Task: estimate the r²SCAN+U result for CuCd2(PO4)2 (#14).
Answer: net magnetization 0.00 μB per atom

Q: What does RPBE give for the (10-10) surface of V4AlC3 MAX phase (P63/mmc)?
A: The RPBE molecular adsorption energy of N2 is -0.35 eV.

Task: estimate the RPBE result for Pu2Ir3Ga(0001) (#166).
Answer: H adsorption energy (RPBE) -0.326 eV

Task: estimate the r2SCAN meta-GGA result for the (0 0 1) facet of Rb2Ti2O5 (rubidium dititanate) (#12).
Answer: ionization potential (IP) 4.97 eV

Q: What does r2SCAN meta-GGA give for β-TiCu3(0 1 0)?
A: The specific surface energy is 2.08 J/m².

Task: estimate the r2SCAN meta-GGA result for LaIr7 (Fm-3m).
Answer: formation energy from the elements -0.01 eV per atom

Q: What does r2SCAN meta-GGA give for Ta2Nb5Ir (#139)?
A: The shear modulus G is 79 GPa and the E-modulus is 212 GPa.

Task: estimate the r²SCAN+rVV10 result for the (1 0 2) facet of RbCdCl3 (rubidium cadmium chloride) (#62).
Answer: specific surface energy 0.31 J/m²

Q: What does the study of a defect (r²SCAN+rVV10, against HSE06's band edges) give for aluminum at an interstitial site in Ag2MgGeSe4 (#82)?
A: The energy of formation of the defect with the Fermi energy at the gap centre, in the growth limit that favours it is 2.97 eV and the interstitial formation energy at mid-gap (elemental reference) is 0.99 eV.

Task: estimate the r2SCAN meta-GGA result for the (1 0 0) facet of Ta3N5 (tantalum(V) nitride) (#63).
Answer: specific surface energy 1.44 J/m²

Task: estimate the r2SCAN meta-GGA result for Ca7Al3N2 (#65).
Answer: incompressibility 49 GPa

Task: estimate the r²SCAN+U result for CaHoV2O6 (#7).
Answer: shear modulus G 100 GPa and E-modulus 257 GPa

Q: What does HSE06 hybrid DFT give for Bi2(SeO3)2(SeO4) (#15)?
A: The calculated minimum direct band gap is 5.09 eV.

Q: What does r2SCAN meta-GGA give for Zn32S31 (#160) (spin-paired calculation)?
A: The density is 4.16 g cm⁻³ and the cohesive energy is 3.14 eV per atom.

Q: What does r2SCAN meta-GGA give for BiCuPtS2(1 5 0) (#36)?
A: The electron work function is 5.02 eV.

Q: What does r2SCAN meta-GGA give for LiSnTe2 (#15)?
A: The volume per atom is 27.9 Å³/atom.